First-principles data

According to HISS, the (110) surface of Rh2NiGe (Fm-3m) (4.2 Å film) has a work function of 4.7 eV.
At the HSE06 level, a slab cut parallel to the (100) plane of Ca-Mg-Bi compound CaMgBi (~9 Å thick, indexed on the ordered crystal's axes, outermost Ca replaced by La) shows a work function of 3.1 eV.
At the optB88-vdW level, the (112̄0) surface plane of hafnium indium nitride Hf₆InN (R3̄) (d_slab = 12.6 Å) shows a work function of 3.8 eV.
At the r2SCAN level, the (010) surface plane of Ag-Cu compound Ag₅Cu (Amm2) (d_slab = 8.4 Å) shows a work function of 4.1 eV.